DFT results

Compound & System & Method & Remark & Result \\
\hline
GaN & B_Ga-In_Ga pair, charge 0, C1 symmetry, local vibrational mode: the 4th highest of 7 found about its light atoms, in a phonon gap & r²SCAN & the defect has a further local mode, which wasn't calculated & share of the mode's kinetic energy (on an N 1.69 Å from the defect's B) 0.34; share of the mode's kinetic energy (on the defect's B) 0.25; share of the mode's kinetic energy (on an N 1.68 Å from the defect's B) 0.20; angle of the motion from the c axis (for the defect's B) 25 degrees \\
4H-SiC & Si_C-Ti_Si pair, 4H polytype, charge +3, Cs symmetry, local vibrational mode: the 5th highest of 6, mostly of atoms other than the defect's Si, in a phonon gap & r²SCAN & the ground state's spin is unsure & share of the mode's kinetic energy (on a C 1.93 Å from the defect's Si) 0.33; share of the mode's kinetic energy (on a Si 2.40 Å from the defect's Si) 0.12; share of the mode's kinetic energy (on a nearby C) 0.07; share of the mode's kinetic energy (on a C 1.81 Å from the defect's Si) 0.07; share of the mode's kinetic energy (on a C 1.88 Å from the defect's Si) 0.05 \\
zircon (ZrSiO4) & La_Zr-P_Si pair, charge 0, C2v symmetry, local vibrational mode: the only one & r²SCAN & may lie within the host's longitudinal optical band & share of the mode's kinetic energy (on the defect's P) 0.26; share of the mode's kinetic energy (on an O 1.52 Å from the defect's P, the higher in share of 2 such) 0.10; share of the mode's kinetic energy (on an O 1.52 Å from the defect's P, the lower in share of 2 such) 0.10; share of the mode's kinetic energy (on an O 1.54 Å from the defect's P, the higher in share of 2 such) 0.08; share of the mode's kinetic energy (on an O 1.54 Å from the defect's P, the lower in share of 2 such) 0.08; angle of the motion from the c axis (for the defect's P) 0 degrees \\
sphalerite (ZnS) & H_i-H_i pair, charge 0, D2d symmetry, local vibrational mode: the 2nd highest of 4, mainly a rattling of the whole H2 molecule, 2-fold degenerate & r²SCAN & - & share of the mode's kinetic energy (on one of the defect's two H) 0.49; share of the mode's kinetic energy (on the other of the defect's two H) 0.48 \\